{"compound": "MoSi2", "space_group": "I4/mmm", "system": "cleavage fracture on a (001) plane decorated with Cu_Mo substitutional defects, C11b structure, 2.44 Cu per nm² or 1 per 4 primitive cells of the plane, charge-neutral cell, cleaved between atomic planes 1.33 Å apart, Si-terminated on both sides", "method": "DFT (r2SCAN)", "remark": "not checked against measurements", "change in unrelaxed cleavage energy per Cu atom with respect to the pristine crystal [eV]": -2.09, "critical cleavage stress σc for rigid separation [GPa]": 30.9, "relative shift of the maximum traction from the pure-crystal value [%]": -12.6}
{"compound": "Ru", "space_group": "P6_3/mmc", "system": "cleavage fracture on a (0001) plane decorated with Cu_Ru substitutional defects, copper sheet concentration 5.26/nm², equivalent to 1 in every 3 primitive planar cells, neutral supercell, split at an interlayer distance of 2.13 Å", "method": "PBEsol on rescaled r2SCAN geometries", "remark": "not checked against measurements", "change in unrelaxed cleavage energy per Cu atom with respect to the pristine crystal [eV]": -0.96, "ideal cleavage strength (rigid separation, estimated at the opening where the r2SCAN stress peaks) [GPa]": 38.0, "peak traction change Δσ_max/σ_max,0 relative to the pure crystal (estimated at the r²SCAN peak opening) [%]": -9.7}